DFT results

DFT (PBE) gives a cadmium substitutional on indium in Au₂InGa₂ (P6₃/mmc) (1 in every 6 substituted) a density of states within about 0.4 eV of the Fermi level of 0.369 states/eV per atom.

RPBE gives a neutral nickel-on-copper antisite defect in Ni₂CuAl₃ (Cmmm) (supercell size: 24 atoms) a density of states within about 0.4 eV of the Fermi level of 0.336 states/eV per atom.

DFT-LDA gives a carbon substitutional on nitrogen in zirconium nitride (I4/mmm) (12.5% C doping, -3% biaxial strain in the (001) plane) a density of states within about 0.4 eV of the Fermi level of 0.297 states/eV per atom.

RPBE gives Ca₆Cu₃Al₁₉Sn₂ (P2) (far configuration) a density of states within about 0.4 eV of the Fermi level of 0.284 states/eV per atom.

DFT-LDA predicts that Al4Zr2C5 (R-3m) has a density of states within about 0.4 eV of the Fermi level of 0.172 states/eV per atom.

DFT (PBE) predicts that a neutral copper-on-antimony antisite defect in Cu₂Co₂AsSb (P4mm) (supercell size: 24 atoms) has a density of states within about 0.4 eV of the Fermi level of 0.653 states/eV per atom, a net spin moment of the cell of 0.000 μB and a largest spin moment on one atom of 0.001 μB.

DFT-LDA predicts that MoPt₃SSe₄Te₃ (Pm) has a density of states within about 0.4 eV of the Fermi level of 0.616 states/eV per atom.

DFT (PBEsol) gives CsEuSi₄ (Pmmm) a density of states within about 0.4 eV of the Fermi level of 1.412 states/eV per atom, a spin polarisation near the Fermi level of 74.96 % and a largest spin moment on one atom of 6.627 μB.

r²SCAN+D3(BJ) predicts that Si₄GeC₃ (P4̄3m) (remark: doubtful) has a density of states within about 0.4 eV of the Fermi level of 0.087 states/eV per atom.

MS2 gives Al₃Co (Pm3̄m) a density of states within about 0.4 eV of the Fermi level of 0.347 states/eV per atom.

r2SCAN meta-GGA gives a tungsten substitutional on chromium in CrFeAl₂ (P4/mmm) (1 in every 8 substituted) (remark: doubtful) a density of states within about 0.4 eV of the Fermi level of 0.473 states/eV per atom, a spin polarisation near the Fermi level of 7.38 %, a net spin moment of the cell of 1.227 μB and a largest spin moment on one atom of 3.325 μB.

DFT-LDA gives a lead substitutional on aluminum in Hf₂CuAl₃ (R3̄m) (1 in every 12 substituted) a density of states within about 0.4 eV of the Fermi level of 0.643 states/eV per atom.

optB88-vdW predicts that the neutral oxygen self-interstitial in rutile-type iridium oxide (supercell size: 24 atoms) has a density of states within about 0.4 eV of the Fermi level of 0.470 states/eV per atom.

DFT (PBEsol) predicts that Ru₂Fe₄CoNi₅ (I4mm) has a density of states within about 0.4 eV of the Fermi level of 1.037 states/eV per atom, a spin polarisation near the Fermi level of -18.07 % and a largest spin moment on one atom of 2.637 μB.

DFT (PBEsol) predicts that a neutral tin-on-silver antisite defect (site 5 of 8) in Ag₁₂Sn₃Sb (Pmm2) (supercell size: 32 atoms) (remark: doubtful) has a density of states within about 0.4 eV of the Fermi level of 0.249 states/eV per atom.

optB86b-vdW gives V substituting for Ti in TiMoTe4 (P-6m2) (25% V) a density of states within about 0.4 eV of the Fermi level of 0.419 states/eV per atom, a spin polarisation near the Fermi level of 20.65 %, a net spin moment of the cell of 1.673 μB and a largest spin moment on one atom of 1.186 μB.

DFT (PBEsol) predicts that a neutral Zr interstitial in Hf2Zr3Pb (P-6m2) (24-atom cell) has a density of states within about 0.4 eV of the Fermi level of 0.921 states/eV per atom.

DFT (PBE) gives FeIn₂O₄ (Fd3̄m) (remark: doubtful) a density of states within about 0.4 eV of the Fermi level of 0.429 states/eV per atom and a spin polarisation near the Fermi level of -94.01 %.

DFT (PBE) predicts that the neutral nitrogen interstitial in AuSn₄ (C2/c) (supercell size: 30 atoms) has a density of states within about 0.4 eV of the Fermi level of 0.398 states/eV per atom.

DFT (PBE) gives a neutral Sn vacancy in alpha-Sn (Fd-3m) (32-atom cell) a density of states within about 0.4 eV of the Fermi level of 0.351 states/eV per atom.

GFN1-xTB (tight binding) gives a neutral lithium vacancy in LiTi₃S₆ (P3̄m1) (supercell size: 40 atoms) (remark: doubtful: it relaxed to a cell whose proportions differ from the given one's by over 8%) a density of states within about 0.4 eV of the Fermi level of 0.755 states/eV per atom.

DFT (PBE) gives an iron substitutional on nickel (site 2 of 2) in Ni₃Al₅ (C2/m) (dopant: Fe, 16.7%) a density of states within about 0.4 eV of the Fermi level of 0.486 states/eV per atom, a spin polarisation near the Fermi level of -17.55 %, a net spin moment of the cell of 1.859 μB and a largest spin moment on one atom of 1.901 μB.

r2SCAN meta-GGA gives an indium substitutional on sodium in NaSn₅ (P4̄2₁m) (1 in every 4 substituted) a density of states within about 0.4 eV of the Fermi level of 0.218 states/eV per atom.

DFT (PBE) gives Bi substituting for Sb in Ti3Sb (Pm-3n) (1 in 8) a density of states within about 0.4 eV of the Fermi level of 1.512 states/eV per atom.

DFT (PBEsol) gives a hafnium substitutional on titanium (site 2 of 3) in TaTi₃Si₄ (Pmmm) (dopant: Hf, 16.7%) a density of states within about 0.4 eV of the Fermi level of 0.571 states/eV per atom.

r2SCAN meta-GGA predicts that a boron substitutional on silicon in SnSiGe₂ (R3m) (dopant: B, 25%) has a density of states within about 0.4 eV of the Fermi level of 0.139 states/eV per atom.

DFT (PBE) gives TiTa₂NbC₄ (R3m) a density of states within about 0.4 eV of the Fermi level of 0.325 states/eV per atom.

GFN1-xTB (tight binding) predicts that TaSi₄C₅ (R3m) has a density of states within about 0.4 eV of the Fermi level of 0.266 states/eV per atom.

BLYP predicts that Ni₂CuZn (Fm3̄m) has a density of states within about 0.4 eV of the Fermi level of 0.469 states/eV per atom.

DFT (PBEsol) predicts that hexagonal copper(II) sulfide has a density of states within about 0.4 eV of the Fermi level of 0.325 states/eV per atom.

revPBE predicts that ZrTi₂N₃ (P3̄m1) has a density of states within about 0.4 eV of the Fermi level of 0.385 states/eV per atom.

DFT (PBEsol) predicts that TiTaV₂O₈ (P2/m) has a density of states within about 0.4 eV of the Fermi level of 0.482 states/eV per atom, a spin polarisation near the Fermi level of 91.02 % and a largest spin moment on one atom of 1.316 μB.